Computed values

| formula | case | theory | remark | energy barrier measured from the adsorbed state [eV] | overall barrier height, largest energy difference between any state and a later, higher one, counting desorption [eV] |
|---|---|---|---|---|---|
| otherwise H-covered Ge(001)-2×1, strained by +1.5% in its plane | reaction B2H6(g) → BH3* + BH3(g) (dissociative adsorption) at the two atoms of one dimer (bare Ge and bare Ge), 2.64 nm² cell | RPBE//r2SCAN+rVV10 | r2SCAN+rVV10 missed its lab check on barriers; a lower path may exist; no saddle was found | 1.20 | 1.34 |